First-principles data

At the r2SCAN+rVV10 with HSE06 band edges level, Pm-3m KMgF3(100) on Pm-3m SrTiO3(100), fit 3 shows a valence band discontinuity ΔEv (positive if higher in KMgF3) of -2.36 eV and a conduction band discontinuity ΔEc (positive if higher in KMgF3) of 4.10 eV.
According to r2SCAN+rVV10 with HSE06 band edges, cubic LiBr(100) on TiO2(112) [I4_1/amd] has a valence band discontinuity ΔEv (positive if higher in LiBr) of 0.993 eV and a conduction band discontinuity ΔEc (positive if higher in LiBr) of 3.53 eV.
According to r2SCAN+rVV10 with HSE06 band edges, trigonal SiO2(10-10) on orthorhombic GdAlO3(001) (remark: 4f levels left out) has a valence band discontinuity ΔEv (positive if higher in SiO2) of -1.52 eV and a conduction band discontinuity ΔEc (positive if higher in SiO2) of -0.493 eV.
According to r2SCAN+rVV10 with HSE06 band edges, F-43m GaP(110) on Pca21 Bi2MoO6(120), fit 2 has a valence band discontinuity ΔEv (positive if higher in GaP) of 1.22 eV and a conduction band discontinuity ΔEc (positive if higher in GaP) of 0.387 eV.
According to r2SCAN+rVV10 with HSE06 band edges, Fm-3m MgO(100) on I-42d ZnSnAs2(100) has a valence band discontinuity ΔEv (positive if higher in MgO) of -3.00 eV and a conduction band discontinuity ΔEc (positive if higher in MgO) of 3.05 eV.
At the r2SCAN+rVV10 with HSE06 band edges level, cubic NaF(100) on tetragonal HgCdTe2(100) [zincblende (110)], coincidence cell 3 shows a valence band discontinuity ΔEv (positive if higher in NaF) of -4.60 eV and a conduction band discontinuity ΔEc (positive if higher in NaF) of 3.80 eV.
According to r2SCAN+rVV10 with HSE06 band edges, cubic KCl(110) on rhombohedral SrCN2(01-12) has a valence band discontinuity ΔEv (positive if higher in KCl) of -2.49 eV and a conduction band discontinuity ΔEc (positive if higher in KCl) of -0.301 eV.
At the r2SCAN+rVV10 with HSE06 band edges level, monoclinic InNbO4(110) on cubic CdSe(110) shows a valence band discontinuity ΔEv (positive if higher in InNbO4) of -2.14 eV and a conduction band discontinuity ΔEc (positive if higher in InNbO4) of 1.34 eV.
At the r2SCAN+rVV10 with HSE06 band edges level, Fm-3m BaF2(111) on P-3m1 MgAl2C2(0001) shows a valence band discontinuity ΔEv (positive if higher in BaF2) of -6.37 eV and a conduction band discontinuity ΔEc (positive if higher in BaF2) of -0.0632 eV.
At the r2SCAN+rVV10 with HSE06 band edges level, orthorhombic LaScO3(001) on orthorhombic YScO3(001), coincidence cell 2 shows a valence band discontinuity ΔEv (positive if higher in LaScO3) of -0.207 eV and a conduction band discontinuity ΔEc (positive if higher in LaScO3) of -0.671 eV.
At the r2SCAN+rVV10 with HSE06 band edges level, cubic MgS(100) on rhombohedral Ga2O3(01-12) shows a valence band discontinuity ΔEv (positive if higher in MgS) of 1.63 eV and a conduction band discontinuity ΔEc (positive if higher in MgS) of 0.829 eV.
At the r2SCAN+rVV10 with HSE06 band edges level, orthorhombic As2O5(100) on cubic Si(100) shows a valence band discontinuity ΔEv (positive if higher in As2O5) of -3.24 eV and a conduction band discontinuity ΔEc (positive if higher in As2O5) of -0.563 eV.
At the r2SCAN+rVV10 with HSE06 band edges level, orthorhombic SrSnO3(001) on tetragonal CuGaSe2(110) shows a valence band discontinuity ΔEv (positive if higher in SrSnO3) of -2.92 eV and a conduction band discontinuity ΔEc (positive if higher in SrSnO3) of -0.709 eV.
At the r2SCAN+rVV10 with HSE06 band edges level, cubic LiCl(100) on monoclinic InTaO4(110) shows a valence band discontinuity ΔEv (positive if higher in LiCl) of 0.474 eV and a conduction band discontinuity ΔEc (positive if higher in LiCl) of 3.01 eV.
At the r2SCAN+rVV10 with HSE06 band edges level, cubic CaF2(111) on rhombohedral Sr3V2O8(0001), coincidence cell 2 shows a valence band discontinuity ΔEv (positive if higher in CaF2) of -2.95 eV and a conduction band discontinuity ΔEc (positive if higher in CaF2) of 1.31 eV.
According to r2SCAN+rVV10 with HSE06 band edges, cubic CsF(100) on rhombohedral CaPtF6(11-20) has a valence band discontinuity ΔEv (positive if higher in CsF) of 1.58 eV and a conduction band discontinuity ΔEc (positive if higher in CsF) of 4.28 eV.